## [WO2(C7H4O3)(OH)2]2− in water, distorted octahedral, singlet, ligand bound by 1 carboxyl O and 1 phenolic O; ligand, in any protonation state: salicylate
ωB97M-V/SMD//B3LYP-D4 with no outer waters results
WBO for the W–phenolic O bond of the ligand: 0.42
W–O(carboxyl) Wiberg bond index: 0.30
lowest Wiberg bond index (WBI) among the tungsten–oxo bonds: 1.55
highest WBI among the W–oxo bonds: 1.58
lowest Wiberg index between tungsten and a hydroxo ligand: 0.67
maximum tungsten–hydroxide bond order (Wiberg): 0.68